Simulation summary

## gaseous Ru(allyl)(CO)3, name: (allyl)tricarbonylruthenium
ωB97M-V//ωB97X-D3(BJ) results
remark: not checked against measurements
vertical ionization energy: 7.27 eV
adiabatic ionization energy: 6.64 eV
vertical electron affinity: 1.46 eV
adiabatic electron affinity: 1.90 eV
anion vertical detachment energy: 2.58 eV

## gaseous CuCl, name: copper monochloride
B2GP-PLYP-D3(BJ)//ωB97X-D3(BJ) results
vertical ionization energy: 10.12 eV

## gaseous Mo(NMe2), name: (dimethylamido)molybdenum
ωB97M-V//ωB97X-D3(BJ) results
remark: not checked against measurements
vertical ionization energy: 6.19 eV
adiabatic ionization energy: 6.14 eV
vertical electron affinity: 0.59 eV
adiabatic electron affinity: 0.66 eV
anion vertical detachment energy: 0.66 eV

## gaseous GeHF2, name: difluorogermyl radical
CCSD(T)//ωB97X-D3(BJ) results
remark: not checked against measurements
vertical ionization energy: 10.20 eV
adiabatic ionization energy: 8.93 eV
vertical electron affinity: 2.01 eV
adiabatic electron affinity: 2.63 eV
anion vertical detachment energy: 3.18 eV

## gaseous ScMe2(OH), name: hydroxodimethylscandium
PBE0-D3(BJ)//ωB97X-D3(BJ) results
remark: not checked against measurements
vertical ionization energy: 8.50 eV
adiabatic ionization energy: 7.99 eV
vertical electron affinity: 0.36 eV
adiabatic electron affinity: 0.57 eV
anion vertical detachment energy: 0.78 eV

## gaseous Bi(NH2)2, name: diamidobismuth
CCSD(T)//ωB97X-D3(BJ) results
remark: not checked against measurements
vertical ionization energy: 6.85 eV
adiabatic ionization energy: 6.56 eV
vertical electron affinity: 0.62 eV
adiabatic electron affinity: 1.16 eV
anion vertical detachment energy: 1.27 eV

## gaseous Ti(NMe2), name: (dimethylamido)titanium
CCSD(T)//ωB97X-D3(BJ) results
remark: not checked against measurements; a ground state's spin is unsure
vertical ionization energy: 6.10 eV
adiabatic ionization energy: 5.91 eV
vertical electron affinity: 0.80 eV
adiabatic electron affinity: 0.87 eV

## gaseous MgBr, name: magnesium monobromide
PBE0-D3(BJ)//ωB97X-D3(BJ) results
remark: not checked against measurements
vertical ionization energy: 7.77 eV
adiabatic ionization energy: 7.71 eV
vertical electron affinity: 1.44 eV
adiabatic electron affinity: 1.58 eV
anion vertical detachment energy: 1.70 eV

## gaseous Rh(C2H4), name: (ethylene)rhodium
r2SCAN-D4//ωB97X-D3(BJ) results
remark: not checked against measurements
vertical ionization energy: 7.21 eV
adiabatic ionization energy: 7.17 eV
vertical electron affinity: 0.61 eV
adiabatic electron affinity: 0.66 eV
anion vertical detachment energy: 0.64 eV

## gaseous Se(SMe)2, name: bis(methanethiolato)selenium
r2SCAN-D4//ωB97X-D3(BJ) results
remark: not checked against measurements
vertical ionization energy: 8.25 eV
adiabatic ionization energy: 7.79 eV
adiabatic electron affinity: 0.97 eV
anion vertical detachment energy: 2.01 eV

## gaseous ZrCl4(CO), name: carbonyltetrachlorozirconium
ωB97M-V//ωB97X-D3(BJ) results
remark: not checked against measurements
vertical ionization energy: 11.59 eV
adiabatic ionization energy: 10.59 eV
vertical electron affinity: 1.30 eV
adiabatic electron affinity: 2.02 eV
anion vertical detachment energy: 2.80 eV

## gaseous SiH2(py), name: dihydrido(pyridine)silicon
ωB97M-V//ωB97X-D3(BJ) results
remark: not checked against measurements
vertical ionization energy: 6.98 eV
adiabatic ionization energy: 6.45 eV
vertical electron affinity: 0.39 eV
adiabatic electron affinity: 0.79 eV
anion vertical detachment energy: 1.03 eV

## gaseous SiF3(SMe), name: trifluoro(methanethiolato)silane
r2SCAN-D4//ωB97X-D3(BJ) results
remark: not checked against measurements
vertical ionization energy: 10.06 eV
adiabatic ionization energy: 9.61 eV
adiabatic electron affinity (the anion is in loosely held pieces): 0.86 eV
anion vertical detachment energy (the anion is in loosely held pieces): 4.12 eV

## gaseous VO(NH2)3, name: triamidooxovanadium
PBE0-D3(BJ)//ωB97X-D3(BJ) results
remark: not checked against measurements
vertical ionization energy: 8.66 eV
adiabatic ionization energy: 8.34 eV
vertical electron affinity: 0.01 eV
adiabatic electron affinity: 1.03 eV
anion vertical detachment energy: 1.88 eV

## gaseous NbFCl3, name: trichlorofluoroniobium
CCSD(T)//ωB97X-D3(BJ) results
remark: not checked against measurements
vertical ionization energy: 8.11 eV
adiabatic ionization energy: 7.85 eV
vertical electron affinity: 1.79 eV
adiabatic electron affinity: 2.32 eV
anion vertical detachment energy: 2.74 eV

## gaseous FeF2(CO)2, name: dicarbonyldifluoroiron
ωB97M-V//ωB97X-D3(BJ) results
remark: not checked against measurements
vertical ionization energy: 9.52 eV

## gaseous SiCl(NMe2)3, name: chlorotris(dimethylamino)silane
B2GP-PLYP-D3(BJ)//ωB97X-D3(BJ) results
remark: not checked against measurements
vertical ionization energy: 8.33 eV
adiabatic ionization energy: 7.48 eV

## gaseous InF(NH2)2, name: diamidofluoroindium
PBE0-D3(BJ)//ωB97X-D3(BJ) results
remark: not checked against measurements
vertical ionization energy: 9.52 eV
adiabatic ionization energy: 8.92 eV
adiabatic electron affinity: 1.00 eV
anion vertical detachment energy: 2.02 eV

## gaseous SiMe2(NH2), name: amidodimethylsilicon
PBE0-D3(BJ)//ωB97X-D3(BJ) results
remark: not checked against measurements
vertical ionization energy: 6.84 eV
adiabatic ionization energy: 5.73 eV
vertical electron affinity: 0.02 eV
adiabatic electron affinity: 0.62 eV
anion vertical detachment energy: 1.36 eV

## gaseous SeH(NEtMe), name: (ethylmethylamido)hydridoselenium
PBE0-D3(BJ)//ωB97X-D3(BJ) results
remark: not checked against measurements
vertical ionization energy: 8.69 eV
adiabatic electron affinity (the anion is in loosely held pieces): 0.58 eV
anion vertical detachment energy (the anion is in loosely held pieces): 2.52 eV

## gaseous ScH2(NH2), name: amidodihydridoscandium
ωB97M-V//ωB97X-D3(BJ) results
remark: not checked against measurements
vertical ionization energy: 9.61 eV
adiabatic ionization energy (the cation is rearranged): 6.87 eV
vertical electron affinity: 0.20 eV
adiabatic electron affinity: 0.46 eV
anion vertical detachment energy: 0.62 eV

## gaseous SiH3CH2SiH2Me, name: 1,3-disilabutane
r2SCAN-D4//ωB97X-D3(BJ) results
remark: this method's mean absolute error is over its lab check's limit
vertical ionization energy: 10.27 eV

## gaseous P(NH2)3, name: triaminophosphine
r2SCAN-D4//ωB97X-D3(BJ) results
remark: not checked against measurements
vertical ionization energy: 8.12 eV
adiabatic ionization energy: 7.22 eV

## gaseous AlH2(NMe3), name: dihydrido(trimethylamine)aluminium
B2GP-PLYP-D3(BJ)//ωB97X-D3(BJ) results
remark: not checked against measurements
vertical ionization energy: 6.08 eV
adiabatic ionization energy: 5.14 eV
adiabatic electron affinity: 0.11 eV
anion vertical detachment energy: 0.51 eV